Q: What does DFT-r2SCAN give for P on Si's site next to a vacancy of O in ZrSiO4 (I41/amd) (charge +1)?
A: The Bader effective charge of an individual O atom at a distance of 3.1 Å from the defect center is -1.49 e, the Bader effective charge of an individual Si atom at a distance of 3.3 Å from the defect center is 3.19 e, the Bader effective charge of an individual O atom at a distance of 3.4 Å from the defect center is -1.49 e, the q_Bader(O) averaged over 2 atoms 3.6 Å from the defect center is -1.48 e, the Bader effective charge of an individual Zr atom at a distance of 3.6 Å from the defect center is 2.76 e and the Bader effective charge of an individual O atom at a distance of 4.0 Å from the defect center is -1.47 e.

Task: estimate the r2SCAN+rVV10 with HSE06 band edges result for Ir on Zn's site in MgZnSe2 (P-4m2) (an ordered alloy) (remark: spin-orbit coupling matters here, and is left out; less sure for a partly filled d or f shell; the host's gap may be too narrow).
Answer: charge-state transition level (1+/2+) referenced to the VBM 0.39 eV, charge-state transition level (1+/2+) under the CBM 2.55 eV, charge-state transition level (0/1+) referenced to the VBM 1.06 eV, charge-state transition level (0/1+) under the CBM 1.88 eV, charge-state transition level (1-/0) referenced to the VBM 2.39 eV and charge-state transition level (1-/0) under the CBM 0.55 eV

Q: What does harmonic transition-state theory on r2SCAN+rVV10//rev-vdW-DF2 give for the reaction Ir(CH2CH)(acac)* → Ir(CH2CH)* + acac* on Ir(100) (acac: acetylacetonate) (remark: the same calculation in rev-vdW-DF2 missed its lab check on barriers)?
A: The log₁₀ of the forward rate constant k_f (s⁻¹) at 200 °C is 3.9, the log₁₀ of the forward rate constant k_f (s⁻¹) at 300 °C is 5.7, the log₁₀ of the forward rate constant k_f (s⁻¹) at 400 °C is 6.9 and the log10 of the reverse rate constant in s⁻¹ at 300 °C, per site at unit coverages is 6.0.

Task: estimate the r2SCAN on r2SCAN+rVV10 geometries result for a surface Si atom (bonded to 3 N, and to C of the adsorbate; 0.3 Å below the adsorbate-free surface's top heavy atom) beside reacted Mo(CO)6 (split into C5MoO5 (on N and Si) and CO (on N and Si)) on β-Si₃N₄ (0001) surface without adsorbates (surface coverage 0.67 nm⁻²) (remark: the surface is metastable, as it has a lower form; other products may be lower).
Answer: ground-state QTAIM charge of Si 2.90 e and net Bader charge of the core-ionized silicon atom, core-hole charge included 2.44 e

Q: What does ωB97M-V/SMD//B3LYP-D4 give for INT3 of Si-N bond cleavage in the Si₃N₄ cluster model Si(NH₂)₂(OH)-NHSiH₃ by H₃PO₄ in aqueous solution (4 further explicit waters, etchant at 1 mol/L, associative path; at this point: adduct)?
A: The bond order (Wiberg) of the Si–N linkage to the departing fragment is 0.64, the q_IAO(central Si) is 1.75 e and the q_IAO(leaving N) is -1.16 e.

Q: What does binary-encounter-Bethe (BEB) theory on Hartree-Fock orbitals with an ωB97M-V threshold give for gaseous C2H5Br (name: bromoethane) (remark: this method missed its lab check)?
A: The maximum of the total ionization cross section σ_ion(E) for electron collisions is 9.75 Å².

Task: estimate the DFT-r2SCAN result for BAs (boron arsenide) (No. 216) (pure shear stress on the (110) plane in the [001] direction) (remark: not checked against measurements).
Answer: engineering shear strain at peak shear stress 24.5 %

Q: What does DFT-r2SCAN give for an O atom (bonded to 2 In and 1 Ga; 3.85 Å from the defect) at an O vacancy holding two H (charge 0; as two H on metals; the missing O was bonded to 1 In and 2 Ga; nearest metals Ga at 2.0 Å, Ga at 2.2 Å, In at 2.3 Å, Ga at 2.8 Å and Ga at 3.5 Å) in non-crystalline In-Ga oxide of metal composition In:Ga = 1:2 (remark: such values missed their lab check; a learned potential made the glass)?
A: The ¹⁷O quadrupole coupling constant (C_Q) is 5.66 MHz and the electric field gradient asymmetry parameter is 0.30.

Q: What does ωB97M-V/SMD//B3LYP-D4 give for H₂O₂/HF oxidation of the Si-H bond in the SiGe cluster model SiH(GeH₃)₂-H, in water (extra explicit H2O: 3, etchant: 1 M and preassociated, oxidation: multistep) (remark: this method missed its lab check)?
A: The relative Gibbs energy of the pre-reactive complex (25 °C, separated reactants as zero) is 25.1 kJ/mol, the Gibbs free energy of the first transition state (Si-O bond formation and H transfer) relative to the separated reactants at 25 °C is 135.1 kJ/mol, the free energy of the adduct intermediate relative to the isolated reactants at 25 °C is 110.9 kJ/mol, the G_rel of TS2 (H–O formation, Si–H and O–O scission, 25 °C, zero at isolated reactants) is 145.0 kJ/mol and the product-complex free energy at 25 °C, referenced to the free reactants is -389.0 kJ/mol.

Q: What does DFT-r2SCAN give for cleavage along the (100) plane of InP (indium phosphide) (No. 216) (cleaved between atomic layers 1.48 Å apart, one surface P-terminated and the other In-terminated) (remark: not checked against measurements; may depend on the slab's thickness)?
A: The ideal work of separation W_sep to create two unrelaxed surfaces is 3.59 J/m2 and the unrelaxed cleavage energy per broken bond is 1.96 eV.

Q: What does transition-state theory with Eckart tunneling on r2SCAN-D4//ωB97X-D3(BJ) give for the protolytic cleavage of a ligand from MoI₄ by CH₃CH(CH₃)OH yielding Mo(CH₃CH(CH₃)O)I3 and HI in the gas phase (remark: the same calculation in ωB97M-V missed its lab check on rates)?
A: The log₁₀ of the rate coefficient in cm³ molecule⁻¹ s⁻¹ at 100 °C in the high-pressure limit is -17.5, the log₁₀ of the rate coefficient in cm³ molecule⁻¹ s⁻¹ at 200 °C in the high-pressure limit is -17.0, the log₁₀ of the rate coefficient in cm³ molecule⁻¹ s⁻¹ at 300 °C in the high-pressure limit is -16.6 and the log₁₀ of the rate coefficient in cm³ molecule⁻¹ s⁻¹ at 400 °C in the high-pressure limit is -16.3.

Task: estimate the DFT-PBEsol result for diffusion of the pair of substitutional Sb and a vacancy on Si sites along the (131) twin boundary in C54 TiSi2 (axes labelled shortest to longest as a, b, c) (remark: not checked against measurements).
Answer: barrier height for diffusive migration along [101̄] 1.76 eV, in-plane migration barrier perpendicular to [101̄] 2.06 eV, lowest-direction migration energy relative to bulk 0.76 eV and migration barrier in the easiest direction minus the bulk's, plus the segregation energy -0.55 eV

Q: What does r2SCAN+rVV10 give for O adsorbed on clean ZrN(100), coverage 7.2 nm⁻² (0.84 nm^2 surface supercell) (remark: a rebuilt layer, which a real surface needn't reach; the slab may be too thin)?
A: The mean net atomic charge (Bader) of added O with 3 Zr neighbours is -1.32 e and the mean O-Zr bond distance for added O coordinated to 3 Zr is 2.156 Å.

Task: estimate the harmonic transition-state theory on r2SCAN+rVV10//rev-vdW-DF2 result for the decomposition of surface-bound MoO₂Cl₂ to surface-bound MoO₂Cl and Cl on Mo(321) with 5.4 coadsorbed Al atoms per nm² (cell cross-section 1.11 nm^2) (remark: the same calculation in rev-vdW-DF2 missed its lab check on clean surfaces' barriers; it may split as it lands; may be too fast, as any rise to the separated fragments isn't counted).
Answer: log₁₀ of the forward rate constant k_f (s⁻¹) at 200 °C 6.9, log₁₀ of the forward rate constant k_f (s⁻¹) at 300 °C 8.0 and log₁₀ of the forward rate constant k_f (s⁻¹) at 400 °C 8.8

Q: What does PBE0-D3(BJ)/SMD//B3LYP-D4 give for the process SiH₂F(SiH₃) + NH₂OH → SiH₂F(ONH₂) + SiH₄ in the aqueous phase (un-ionized molecules at 1 M in pure water, without explicit solvation) (remark: checked against only a few measurements)?
A: The Gibbs free energy change for the reaction at 25 °C is -85.6 kJ/mol.

Q: What does HISS give for a Ga atom occupying an Al lattice site next to a vacant O site in alpha-alumina (No. 167) (total magnetic moment 1 μB for q = -1 and 0 μB for q = -2) (remark: this method missed its lab check)?
A: The charge-state transition level (2-/1-) referenced to the VBM is 7.99 eV and the charge-state transition level (2-/1-) under the CBM is 1.46 eV.

Q: What does r2SCAN+rVV10 give for the reaction In-O + CH3OH → In-OCH3 + H-O of one molecule with one In-O bond in a-In₂O₃ (at one 2.12 Å bond picked for a low product, with the attacked In bonded to 6 O, and the leaving O to 4 In at angles of 94°, 94° and 115° to the bond, before the molecule comes) (remark: a learned potential made the glass)?
A: The QTAIM charge of the attacked In center is 1.91 e and the net atomic charge of the leaving O from Bader analysis is -1.27 e.

Q: What does PBEsol (partly with r2SCAN force constants) + T-matrix give for K on Mg's site in MgO (Fm-3m) (charge -1) (remark: not checked against measurements; the defect's scattering is probably a little low; a charged defect's resonance can depend on the cell's size)?
A: The f_res,min from the phonon scattering phase shifts, sharp or broad resonance is 7.0 THz.

Q: What does r2SCAN ΔSCF on r2SCAN+rVV10 geometries give for a C atom (bonded to 3 H and C; one of 2 alike) of intact adsorbed acetylacetone (enol) on clean (001)-oriented monoclinic HfO₂ surface (surface coverage 0.95 nm⁻²) (remark: not checked against measurements; the surface is metastable, as it has a lower form; at best metastable, as a reacted form is lower; a bond of the surface opens)?
A: The core-level shift of C 1s with respect to the C bonded to 3 H and C in gaseous acetylacetone, averaged over 2 such atoms is -0.96 eV, the initial-state part of the C 1s shift (relative to C bonded to 3 H and C in gaseous Hacac, a mean over 2 such atoms) is 0.14 eV and the final-state (screening) part of the C 1s shift (relative to C bonded to 3 H and C in gaseous Hacac, a mean over 2 such atoms) is -1.10 eV.

Task: estimate the PBE0-D3(BJ)/SMD//B3LYP-D4 result for Si–O bond cleavage in Si(OH)₃-OGa(OH)₂(H₂O) (gallium silicate cluster model) by HF in aqueous solution (with 3 extra explicit water molecules and 1 M etchant, via an associative route) (remark: this method missed its lab check; includes the metal's uptake of water; the metal may hold too few waters; forms with a further bridge, which can be much lower, were left out).
Answer: product-complex free energy at 25 °C, referenced to the free reactants -11.3 kJ/mol

Task: estimate the DFT-r2SCAN result for perfect CsCl-structured IrAl (0 K tensile loading normal to (112), laterally clamped and unsheared, slip excluded by the minimal cell, tension-positive convention).
Answer: normal stress at 30% elongation 35.0 GPa, normal stress at 33% elongation 34.6 GPa and normal stress at 36% elongation 34.2 GPa

Task: estimate the DFT-r2SCAN result for an O atom (bonded to 3 Ga; 2.73 Å from the defect) at interstitial H (charge +1; as a hydroxyl; nearest metals Ga at 2.4 Å, Ga at 2.5 Å, Ga at 2.5 Å, Ga at 2.6 Å and Ga at 3.0 Å) in amorphous Ga₂O₃ (remark: such values missed their lab check; a learned potential made the glass).
Answer: ¹⁷O quadrupole coupling constant (C_Q) 6.36 MHz and electric field gradient asymmetry parameter 0.58

Task: estimate the PBEsol on HSE06 geometries result for S on N's site next to a vacancy of B in BN (F-43m) (charge +1, spin 1/2, about Cs symmetry, nucleus: B with 3 N at 1.53 to 1.55 Å and 1 S at 1.88 Å, 3.1 Å from the atom with the most spin, mean of 2 alike) (remark: may be spin-contaminated).
Answer: isotropic ¹¹B hyperfine coupling constant 6.76 MHz, A_dip(¹¹B) (A∥ = A_iso + 2A_dip) 3.42 MHz, nuclear quadrupole coupling constant of ¹¹B 1.00 MHz and spin-up minus spin-down electron count in the atom's Voronoi cell 0.036 electrons

Task: estimate the HSE06 ΔSCF on r2SCAN geometries result for an In atom (with a share of the trapped electrons; neighbours O at 2.06, 2.09 and 2.31 Å; nearest metal Zn at 2.56 Å; 3.11 Å from the defect) at interstitial H (charge -1; as a hydroxyl; nearest metals Zn at 2.5 Å, Zn at 2.7 Å, In at 2.8 Å, Zn at 2.8 Å and In at 3.1 Å) in non-crystalline In-Zn oxide of metal composition In:Zn = 1:2 (remark: not checked against measurements; a learned potential made the glass; it may ionize in a larger cell; metals trap two of the electrons, and in HSE06 such forms are almost never as stable as charge +1; includes a lasting rearrangement of the glass; without the cell's charged background, about 0.2 eV higher per unit of positive charge).
Answer: In 3d XPS binding energy shift vs. the mean over In atoms in the defect-free film -1.00 eV